Crystal, Case, Method, Remark, Result
"In-Ga-Zn oxide (amorphous, 2:1:3 metal atomic ratio)", "In atom (with a share of the trapped electrons; neighbours O at 2.09, 2.11, 2.17, 2.29 and 2.49 Å; nearest metal In at 2.72 Å; 2.26 Å from the defect) at an O vacancy holding one H (charge -1; as H on metal; the missing O was bonded to 2 In and 2 Zn; nearest metals In at 1.4 Å, In at 2.3 Å, Zn at 2.4 Å, Zn at 3.1 Å and Zn at 3.1 Å)", HSE06 on r2SCAN geometries, "such values missed their lab check, which had only other elements; a learned potential made the glass; it may ionize in a larger cell; metals trap two of the electrons, and in HSE06 such forms are almost never as stable as charge +1; the sign means little, as η is near 1", quadrupole coupling C_Q of ¹¹⁵In 182 MHz; field-gradient asymmetry η 0.89
"In-Ga-Zn oxide (amorphous, 3:1:1 metal atomic ratio)", "In atom (bonded to 6 O; 3.98 Å from the defect) at an O vacancy (charge 0; the missing O was bonded to 2 In, 1 Ga and 1 Zn; nearest metals Ga at 1.4 Å, In at 2.0 Å, In at 2.2 Å, Zn at 2.6 Å and Ga at 3.2 Å)", DFT-r2SCAN, "such values missed their lab check, which had only other elements; a learned potential made the glass; it may ionize in a larger cell", quadrupole coupling C_Q of ¹¹⁵In 211 MHz; field-gradient asymmetry η 0.49
"In-Ga-Zn oxide (amorphous, 4:2:3 metal atomic ratio)", "In atom (with a share of the trapped electrons; neighbours O at 2.13, 2.17 and 2.25 Å; nearest metal In at 2.95 Å; 1.88 Å from the defect) at an O vacancy with one H 3.5 Å away (charge -1; as H on metal; the missing O was bonded to 3 In and 1 Zn; the metals nearest to the vacant site are In at 1.9 Å, In at 2.2 Å, In at 2.2 Å, In at 2.4 Å and Zn at 2.9 Å)", LAK on r2SCAN geometries, "such values missed their lab check, which had only other elements; a learned potential made the glass; it may ionize in a larger cell; metals trap two of the electrons, and in HSE06 such forms are almost never as stable as charge +1", quadrupole coupling C_Q of ¹¹⁵In -237 MHz; field-gradient asymmetry η 0.58
amorphous In-Ga oxide (In:Ga = 1:1), "In atom (bonded to 5 O; 3.74 Å from the defect) at an O vacancy with one H 3.4 Å away (charge -1; as H on metal; the missing O was bonded to 3 In and 1 Ga; the metals nearest to the vacant site are In at 1.5 Å, In at 2.0 Å, Ga at 2.2 Å, In at 3.3 Å and Ga at 3.6 Å)", LAK on r2SCAN geometries, "such values missed their lab check, which had only other elements; a learned potential made the glass; metals trap two of the electrons, and in HSE06 such forms are almost never as stable as charge +1", quadrupole coupling C_Q of ¹¹⁵In 136 MHz
amorphous InGaZnO4 of low density (4.75 g/cm³), "In atom (bonded to 6 O; to 5 O without the defect; 3.97 Å from the defect) at an O vacancy (charge +2; the missing O was bonded to 2 In and 1 Ga; nearest metals Ga at 2.1 Å, In at 2.3 Å, In at 3.2 Å, In at 3.2 Å and Zn at 4.0 Å)", LAK on r2SCAN geometries, "such values missed their lab check, which had only other elements; a learned potential made the glass; includes a lasting rearrangement of the glass; the sign means little, as η is near 1", quadrupole coupling C_Q of ¹¹⁵In -243 MHz
amorphous In-Zn-O with In:Zn = 2:1, "In atom (bonded to 6 O; to 5 O without the defect; 3.83 Å from the defect) at interstitial H (charge -1; as H on metal; nearest metals In at 1.8 Å, In at 1.9 Å, Zn at 2.6 Å, In at 3.2 Å and Zn at 3.5 Å)", DFT-r2SCAN, "such values missed their lab check, which had only other elements; a learned potential made the glass; usually not the lowest form at this charge", quadrupole coupling C_Q of ¹¹⁵In -122 MHz; field-gradient asymmetry η 0.61
amorphous In-Ga-Zn oxide (In:Ga:Zn = 3:2:1), "In atom (bonded to 6 O; 2.85 Å from the defect) at an O vacancy holding two H (charge +2; as one H on metal and a hydroxyl; the missing O was bonded to 3 In and 1 Ga; nearest metals In at 2.1 Å, In at 2.2 Å, Ga at 2.4 Å, In at 2.4 Å and Ga at 3.7 Å)", HSE06 on r2SCAN geometries, "such values missed their lab check, which had only other elements; a learned potential made the glass", quadrupole coupling C_Q of ¹¹⁵In 214 MHz
amorphous In-Zn-O with In:Zn = 5:1, "In atom (bonded to 6 O; 3.86 Å from the defect) at an O vacancy holding two H (charge +2; as one H on metal and a hydroxyl; the missing O was bonded to 3 In; nearest metals In at 2.0 Å, In at 2.3 Å, In at 2.7 Å, Zn at 2.8 Å and In at 3.5 Å)", HSE06 on r2SCAN geometries, "such values missed their lab check, which had only other elements; a learned potential made the glass; the sign means little, as η is near 1", quadrupole coupling C_Q of ¹¹⁵In 180 MHz
"In-Ga-Zn oxide (amorphous, 4:1:1 metal atomic ratio)", "In atom (bonded to 6 O; 3.49 Å from the defect) at interstitial H (charge -1; as H on metal; nearest metals In at 1.8 Å, In at 3.1 Å, In at 3.4 Å, In at 3.5 Å and In at 3.5 Å)", DFT-r2SCAN, "such values missed their lab check, which had only other elements; a learned potential made the glass; usually not the lowest form at this charge", quadrupole coupling C_Q of ¹¹⁵In -198 MHz; field-gradient asymmetry η 0.76
"In-Ga-Zn oxide (amorphous, 5:1:6 metal atomic ratio)", "In atom (bonded to 6 O at 2.14 to 2.32 Å), defect-free, quenched sample 5", HSE06 on r2SCAN geometries, "such values missed their lab check, which had only other elements; a learned potential made the glass", quadrupole coupling C_Q of ¹¹⁵In 170 MHz
"In-Ga-Zn oxide (amorphous, 2:3:1 metal atomic ratio)", "In atom (neighbours O at 2.07, 2.11, 2.27 and 2.38 Å; H at 1.78 Å; nearest metal Ga at 3.28 Å; 1.65 Å from the defect) at an O vacancy holding one H (charge -1; as H on metal; the missing O was bonded to 2 In and 1 Ga; nearest metals In at 1.6 Å, Ga at 2.4 Å, In at 2.4 Å, Ga at 2.8 Å and Zn at 3.1 Å)", DFT-r2SCAN, "such values missed their lab check, which had only other elements; a learned potential made the glass; metals trap two of the electrons, and in HSE06 such forms are almost never as stable as charge +1", quadrupole coupling C_Q of ¹¹⁵In -446 MHz; field-gradient asymmetry η 0.25
"In-Ga-Zn oxide (amorphous, 1:1:2 metal atomic ratio)", "In atom (bonded to 5 O; to 6 O without the defect; 2.95 Å from the defect) at interstitial H (charge -1; as a hydroxyl; nearest metals Zn at 2.5 Å, Zn at 2.6 Å, Ga at 2.7 Å, In at 2.9 Å and Zn at 3.0 Å)", DFT-r2SCAN, "such values missed their lab check, which had only other elements; a learned potential made the glass; metals trap two of the electrons, and in HSE06 such forms are almost never as stable as charge +1; includes a lasting rearrangement of the glass", quadrupole coupling C_Q of ¹¹⁵In -239 MHz; field-gradient asymmetry η 0.71
amorphous In-Ga oxide (In:Ga = 2:1), "In atom (bonded to 6 O; to 7 O without the defect; 2.41 Å from the defect) at an O vacancy (charge +2; the missing O was bonded to 4 In; nearest metals In at 2.1 Å, In at 2.2 Å, In at 2.4 Å, In at 2.7 Å and In at 3.2 Å)", HSE06 on r2SCAN geometries, "such values missed their lab check, which had only other elements; a learned potential made the glass", quadrupole coupling C_Q of ¹¹⁵In -188 MHz
In2O3 in the amorphous state, "In atom (bonded to 5 O and 1 H; to 5 O without the defect; 2.02 Å from the defect) at an O vacancy holding one H (charge +1; as H on metal; the missing O was bonded to 4 In; nearest metals In at 2.3 Å, In at 2.4 Å, In at 2.5 Å, In at 2.5 Å and In at 3.0 Å)", DFT-r2SCAN, "such values missed their lab check, which had only other elements; a learned potential made the glass; the sign means little, as η is near 1", quadrupole coupling C_Q of ¹¹⁵In -97 MHz; field-gradient asymmetry η 0.92
amorphous In-Ga-O with In:Ga = 3:1, "In atom (bonded to 5 O; 3.51 Å from the defect) at an O vacancy holding one H (charge +1; as H on metal; the missing O was bonded to 3 In and 1 Ga; nearest metals Ga at 1.8 Å, In at 2.2 Å, In at 2.3 Å, In at 2.8 Å and Ga at 3.4 Å)", LAK on r2SCAN geometries, "such values missed their lab check, which had only other elements; a learned potential made the glass", quadrupole coupling C_Q of ¹¹⁵In 173 MHz
amorphous In-Zn-O with In:Zn = 1:1, "In atom (bonded to 5 O; to 6 O without the defect; 2.46 Å from the defect) at an O vacancy (charge 0; the missing O was bonded to 4 In; nearest metals In at 1.4 Å, In at 2.0 Å, In at 2.4 Å, In at 2.5 Å and Zn at 3.3 Å)", DFT-r2SCAN, "such values missed their lab check, which had only other elements; a learned potential made the glass", quadrupole coupling C_Q of ¹¹⁵In 288 MHz; field-gradient asymmetry η 0.84